Computed values

Au3BiSe4 [I-42m] was studied in PET-OMat-S (machine-learned potential), where its formation energy per atom equals -0.02 eV atom⁻¹.
Within SOGGA11, Ga₃Co₄Ni [P4/mmm] (remark: doubtful) is found to have a magnetic moment per atom of 0.29 μB per atom.
Within HSE06 hybrid DFT, Co₂YP₂ [P4/nmm] is found to have a calculated band gap E_g of 0.00 eV.
Within r2SCAN meta-GGA, Cu₂Y₂Sr₃O₅Se₂ [I4/mmm] is found to have an atomic volume of 17.8 Å^3/atom.